Computed values

Formula & Symmetry & Case & Functional & Remark & Result \\
\hline
cubic BAs & F-43m & C on As's site next to a vacancy of B, in its lowest form at each charge & r²SCAN & not checked against measurements & lowest of the three principal elastic dipole components, charge -2, Fermi level pinned to the VBM (positive = lattice dilation) -20.0 eV; intermediate principal component of the defect elastic dipole in charge state -2, Fermi energy at the valence-band maximum, positive for a defect that expands the host -9.9 eV; highest principal component of the elastic dipole tensor, P$_{max}$ (charge state -2, Fermi level at the valence band maximum, positive for expansion of the host) -3.2 eV \\
cubic CaF$_{2}$ & - & La-La pair (LaCa–LaCa), lowest-energy configuration for each charge state & DD-r²SCAN & the supercell may bias an open shell's anisotropy; not checked against measurements & lowest of the three principal elastic dipole components, charge +1, Fermi level pinned to the VBM (positive = lattice dilation) 10.7 eV; intermediate principal component of the defect elastic dipole in charge state +1, Fermi energy at the valence-band maximum, positive for a defect that expands the host 12.9 eV; highest principal component of the elastic dipole tensor, P$_{max}$ (charge state +1, Fermi level at the valence band maximum, positive for expansion of the host) 15.0 eV \\
corundum (Al$_{2}$O$_{3}$) & - & Ca-C pair (CaAl–CO), lowest-energy configuration for each charge state & r²SCAN & the supercell may bias an open shell's anisotropy; not checked against measurements & lowest of the three principal elastic dipole components, charge -1, Fermi level pinned to the VBM (positive = lattice dilation) 17.7 eV; intermediate principal component of the defect elastic dipole in charge state -1, Fermi energy at the valence-band maximum, positive for a defect that expands the host 29.8 eV; highest principal component of the elastic dipole tensor, P$_{max}$ (charge state -1, Fermi level at the valence band maximum, positive for expansion of the host) 38.3 eV \\
monoclinic ZrO$_{2}$ & - & Y-La pair (YZr–LaZr), lowest-energy configuration for each charge state & HSE06 & not checked against measurements & minimum principal component of the elastic dipole tensor for q = 0 (positive = expansive) 20.6 eV; middle principal value of the elastic dipole tensor P$_{ij}$ at q = 0 (positive = expands the crystal) 26.2 eV; maximum eigenvalue of the elastic dipole tensor P$_{ij}$ for q = 0 (positive = expansive) 33.2 eV \\
HfO2 & Pca21 & N on O's site next to Sr on Hf's site, in its lowest form at each charge & r²SCAN & not checked against measurements & lowest of the three principal elastic dipole components, charge -1, Fermi level pinned to the VBM (positive = lattice dilation) 13.0 eV; intermediate principal component of the defect elastic dipole in charge state -1, Fermi energy at the valence-band maximum, positive for a defect that expands the host 20.7 eV; highest principal component of the elastic dipole tensor, P$_{max}$ (charge state -1, Fermi level at the valence band maximum, positive for expansion of the host) 23.9 eV \\
monoclinic Ga$_{2}$O$_{3}$ & - & H-Zn pair (H$_{\mathrm{i}}$–Zn$_{\mathrm{Ga}}$), lowest-energy configuration for each charge state & DD-r²SCAN & the supercell may bias an open shell's anisotropy; not checked against measurements & lowest of the three principal elastic dipole components, charge +1, Fermi level pinned to the VBM (positive = lattice dilation) 5.4 eV; intermediate principal component of the defect elastic dipole in charge state +1, Fermi energy at the valence-band maximum, positive for a defect that expands the host 8.3 eV; highest principal component of the elastic dipole tensor, P$_{max}$ (charge state +1, Fermi level at the valence band maximum, positive for expansion of the host) 9.7 eV \\
GaAs & - & vacancy-Mg pair (VAs–MgGa), lowest-energy configuration for each charge state & HSE06 & - & minimum principal component of the elastic dipole tensor for q = 0 (positive = expansive) -6.7 eV; middle principal value of the elastic dipole tensor P$_{ij}$ at q = 0 (positive = expands the crystal) -3.5 eV; maximum eigenvalue of the elastic dipole tensor P$_{ij}$ for q = 0 (positive = expansive) -0.7 eV \\
AlN & - & S-Be pair (SN–BeAl), lowest-energy configuration for each charge state & r²SCAN & not checked against measurements & minimum principal component of the elastic dipole tensor for q = 0 (positive = expansive) 7.9 eV; middle principal value of the elastic dipole tensor P$_{ij}$ at q = 0 (positive = expands the crystal) 8.1 eV; maximum eigenvalue of the elastic dipole tensor P$_{ij}$ for q = 0 (positive = expansive) 11.1 eV \\
3C-SiC & - & Al-Al pair (AlSi–AlSi), lowest-energy configuration for each charge state & HSEsol & not checked against measurements & lowest of the three principal elastic dipole components, charge -1, Fermi level pinned to the VBM (positive = lattice dilation) 4.0 eV; intermediate principal component of the defect elastic dipole in charge state -1, Fermi energy at the valence-band maximum, positive for a defect that expands the host 14.2 eV; highest principal component of the elastic dipole tensor, P$_{max}$ (charge state -1, Fermi level at the valence band maximum, positive for expansion of the host) 14.4 eV \\
tetragonal GeO$_{2}$ & - & interstitial Sb (Sb$_{\mathrm{i}}$), minimum-energy geometry along the jump path & PBEsol & a rival form or path lies close; not checked against measurements & lowest of the three principal elastic dipole components, charge +3, Fermi level pinned to the VBM (positive = lattice dilation) 39.3 eV; intermediate principal component of the defect elastic dipole in charge state +3, Fermi energy at the valence-band maximum, positive for a defect that expands the host 48.1 eV; highest principal component of the elastic dipole tensor, P$_{max}$ (charge state +3, Fermi level at the valence band maximum, positive for expansion of the host) 52.3 eV \\
GaN & - & N-Sc pair (N$_{\mathrm{i}}$–Sc$_{\mathrm{Ga}}$), lowest-energy configuration for each charge state & HSE06 & not checked against measurements & lowest of the three principal elastic dipole components, charge +1, Fermi level pinned to the VBM (positive = lattice dilation) 11.5 eV; intermediate principal component of the defect elastic dipole in charge state +1, Fermi energy at the valence-band maximum, positive for a defect that expands the host 22.1 eV; highest principal component of the elastic dipole tensor, P$_{max}$ (charge state +1, Fermi level at the valence band maximum, positive for expansion of the host) 31.3 eV \\